Simulation summary

At the DFT-r2SCAN level, NiPdO2 (R-3m) shows a modulus of rigidity (G) of 67 GPa and a Young's modulus (Y) of 181 GPa.

According to DFT-r2SCAN, Cu7Ag (Pmmm) has a modulus of rigidity (G) of 46 GPa and a Young's modulus (Y) of 125 GPa.

At the DFT-r2SCAN level, Ti₅N₆ (titanium nitride) (C2/m) shows a modulus of rigidity (G) of 185 GPa and a Young's modulus (Y) of 446 GPa.

According to r2SCAN+rVV10, NaCl-type terbium monotelluride has a modulus of rigidity (G) of 26 GPa and a Young's modulus (Y) of 71 GPa.

At the DFT-r2SCAN level, GdAu₃O₆ (gadolinium gold oxide) (R3̄) shows a modulus of rigidity (G) of 52 GPa and a Young's modulus (Y) of 141 GPa.

According to DFT-r2SCAN, TiVW₂C₄ (titanium vanadium tungsten carbide) (P3̄m1) has a modulus of rigidity (G) of 209 GPa and a Young's modulus (Y) of 519 GPa.

At the DFT-r2SCAN level, Li₂Hf₃N₄ (lithium hafnium nitride) (R3̄m) shows a modulus of rigidity (G) of 145 GPa and a Young's modulus (Y) of 346 GPa.

At the DFT-r2SCAN level, triclinic La₂W₂O₉ shows a modulus of rigidity (G) of 43 GPa and a Young's modulus (Y) of 112 GPa.

At the DFT-r2SCAN level, Y₂AlTeSeBr₃Cl₂ (C2) shows a modulus of rigidity (G) of 5 GPa and a Young's modulus (Y) of 13 GPa.

According to r2SCAN+rVV10, Zr₂TiS₃Br₃ (Pmmn) has a modulus of rigidity (G) of 28 GPa and a Young's modulus (Y) of 67 GPa.

According to r2SCAN+rVV10, Mg₂PtCu intermetallic (Fm3̄m) has a modulus of rigidity (G) of 38 GPa and a Young's modulus (Y) of 101 GPa.

According to DFT-PBEsol, Th2N (R-3m) has a modulus of rigidity (G) of 37 GPa and a Young's modulus (Y) of 93 GPa.

According to DFT-r2SCAN, OsZnGaGe (osmium zinc gallium germanide) (P4₂nm) has a modulus of rigidity (G) of 71.9 GPa and a Young's modulus (Y) of 184 GPa.

According to DFT-r2SCAN, NiGaSi (nickel gallium silicide) (F4̄3m) has a modulus of rigidity (G) of 54 GPa and a Young's modulus (Y) of 144 GPa.

According to r2SCAN+rVV10, K2ZnMo2O8 (P-4) has a modulus of rigidity (G) of 9 GPa and a Young's modulus (Y) of 25 GPa.

At the DFT-PBEsol level, Nb2IrAl3 (P63/mmc) shows a modulus of rigidity (G) of 105 GPa and a Young's modulus (Y) of 265 GPa.